the gas-phase dissociation Ga(allyl)Me2 → GaMe2 + allyl by B2GP-PLYP-D3(BJ)//ωB97X-D3(BJ) (remark: not checked against measurements) => bond dissociation energy at 0 K 2.59 eV
the gas-phase dissociation GeF → Ge + F by PBE0-D3(BJ)//ωB97X-D3(BJ) (remark: not checked against measurements; an atom's spin-orbit lowering may be too small) => bond dissociation energy at 0 K 5.18 eV
dissociation of C2F5I into CF2ICF2 and F in the gas phase, parent molecule: pentafluoroiodoethane by ωB97M-V//ωB97X-D3(BJ) (remark: not checked against measurements) => bond dissociation energy at 0 K 5.26 eV
vapor-phase SiH(SH) splitting into neutral SiH and SH fragments by PBE0-D3(BJ)//ωB97X-D3(BJ) (remark: not checked against measurements) => bond dissociation energy at 0 K 3.81 eV
the gas-phase dissociation ScCl2(SMe) → ScCl2 + SMe by CCSD(T)//ωB97X-D3(BJ) (remark: not checked against measurements) => bond dissociation energy at 0 K 4.02 eV
gas-phase dissociation HfCl3(OEt) → HfCl2(OEt) + Cl by PBE0-D3(BJ)//ωB97X-D3(BJ) (remark: not checked against measurements) => bond dissociation energy at 0 K 5.24 eV
vapor-phase Co(OH)2 splitting into neutral Co(OH) and OH fragments by B2GP-PLYP-D3(BJ)//ωB97X-D3(BJ) (remark: not checked against measurements) => bond dissociation energy at 0 K 4.50 eV
gas-phase dissociation RhCp(CO)(CNMe) → RhCp(CO) + CNMe, CNMe: methyl isocyanide by PBE0-D3(BJ)//ωB97X-D3(BJ) (remark: not checked against measurements; a ground state's spin is unsure) => bond dissociation energy at 0 K 2.47 eV
dissociation of SnFCl2 into SnCl2 and F in the gas phase by ωB97M-V//ωB97X-D3(BJ) (remark: not checked against measurements) => bond dissociation energy at 0 K 2.88 eV
the gas-phase dissociation C2H2 → C2H + H, parent molecule: acetylene by ωB97M-V//ωB97X-D3(BJ) (remark: not checked against measurements) => bond dissociation energy at 0 K 5.82 eV
gas-phase dissociation Co(allyl)(CO) → Co(CO) + allyl by CCSD(T)//ωB97X-D3(BJ) (remark: not checked against measurements) => bond dissociation energy at 0 K 2.85 eV
gas-phase dissociation pyridazine → C4H3N2 (SMILES [c]1ccnnc1) + H by B2GP-PLYP-D3(BJ)//ωB97X-D3(BJ) (remark: not checked against measurements) => bond dissociation energy at 0 K 4.77 eV